Simulation summary

formula	space group	system	theory	remark	result
reaction CH3CHCHC* → CH2CHCHC* + H* on IrAl(110)	-	-	non-spin-polarized r2SCAN+rVV10//rev-vdW-DF2	the same calculation in rev-vdW-DF2 missed its lab check; these minima needn't be the lowest	forward reaction barrier relative to the local minimum directly before the TS 0.568 eV; barrier of the reverse reaction from the nearest minimum on the product side of the transition state 0.684 eV
ZnMe2 adsorbed on bare β-Ga2O3(010)	-	molecular adsorption, coverage 0.73 nm⁻²	HSE06-D3//r2SCAN+rVV10	not checked against measurements; the surface is metastable, as it has a lower form; at best metastable, as a reacted form is lower in r2SCAN+rVV10	binding energy to the surface (negative if bound) -2.17 eV
a proton bound to O at the 180° domain wall on (010) in polar orthorhombic (Pca21) HfO2	-	with the tetragonal pattern reversed and the polar layers in register, which is locally Pbca, charge +1, defect at (0.25, 0.25, 0.25) of the non-polar parent's cell, 4-fold O site, one defect per 53 Å² of wall	r2SCAN on r2SCAN+rVV10 geometries	not checked against measurements; the proton changes its anion as the wall passes; uncorrected for its images' field, which can attract the wall	absolute energy difference between the two domains 0.000 eV
gas-phase dissociative electron attachment e⁻ + Mo(EtCp)2H → Mo(EtCp)2 + H⁻	-	-	B2GP-PLYP-D3(BJ)//ωB97X-D3(BJ)	not checked against measurements	reaction threshold energy from thermochemistry at 0 K 2.21 eV
amorphous In-Ga oxide (In:Ga = 1:2)	-	Ga atom (neighbours O at 1.85, 1.87 and 1.90 Å; nearest metal Ga at 2.90 Å; 1.52 Å from the defect) with the most spin in its sphere at an O vacancy (charge +1; the missing O was bonded to 1 In and 2 Ga; nearest metals Ga at 1.5 Å, Ga at 1.9 Å, In at 2.4 Å, Ga at 3.5 Å and Ga at 3.5 Å)	HSE06 on r2SCAN geometries	a learned potential made the glass; this form is never the stable one in HSE06	N_s↑ − N_s↓ in the atom's PAW sphere 0.073 electrons; spin-up minus spin-down p occupancy of the atom's PAW sphere 0.085 electrons; local d spin magnetization in the PAW sphere 0.013 electrons
quartz (SiO2)	P3_221	H_i, net magnetization 1 μB (q = 0), 0 μB (q = -1)	r2SCAN meta-GGA	one charge is never the lowest (negative U)	ΔQ in the one-dimensional configuration coordinate diagram (0/-1) 4.37 amu^½ Å; maximum displacement of any atom between the q = 0 and q = -1 geometries 0.60 angstrom
hydrogen-passivated Si(100)-2×1 surface with a single H on every dimer atom	-	Cl atom (in Cl3Si; bonded to Si; one of 3 alike) of the adsorbed product of the step Si-H* + SiCl4 → Si-SiCl3* + HCl, θ = 0.85 nm⁻²	r2SCAN ΔSCF on r2SCAN+rVV10 geometries	its lab check passed, but had no case like this; the product may have lower forms	Cl 2p3/2 XPS binding energy referred to the vacuum level of the surface before adsorption and calibrated to a single measured peak 204.49 eV
elementary step CHCCH* → CHCC* + H* on the N-terminated (10-11) surface of ε-phase TaN	-	-	RPBE//rev-vdW-DF2	-	activation energy from the adsorbed reactant 0.87 eV
Si–H bond cleavage in Si(OH)F2-H by OH⁻ in aqueous solution	-	associative pathway, 3 additional explicit waters, etchant concentration 1 mol/L	ωB97M-V/SMD//B3LYP-D4	this method missed its lab check	ΔE_elec of the product complex vs. separated reactants -192.9 kJ/mol
Ru	P6_3/mmc	exchange of a solute V atom with a neighboring Ru vacancy, 2.7 Å hop along (1, 1, 0) in fractional coordinates	r2SCAN + a wind-force scattering model	this method missed its lab check; its sign is often wrong in transition metals	electron-wind coefficient K = Z*_wind ρ for current along the jump (negative for a push along the electron flow) 133 μΩ cm
a 4-atom Co cluster on monolayer WSe2	-	lowest flat-lying form	r2SCAN+rVV10	the flat form isn't level	shortest intracluster Co–Co distance 2.22 angstrom; shortest adsorbate–Se(surface) distance 2.25 angstrom; cluster net charge from Bader analysis 0.63 e; Hirshfeld-partitioned net spin moment on the supported cluster 8.0 Bohr magnetons; cluster–substrate binding energy excluding the relaxation of the detached cluster (positive = bound) 2.58 eV
amorphous InZnO_x (In/Zn = 1/3)	-	Zn atom (bonded to 4 O at 1.93 to 2.04 Å), sample 3, generated by quenching, no defect introduced	r2SCAN meta-GGA	such values missed their lab check; a learned potential made the glass	QCC C_Q for Zn-67 23.1 MHz; asymmetry parameter η of the electric field gradient tensor 0.46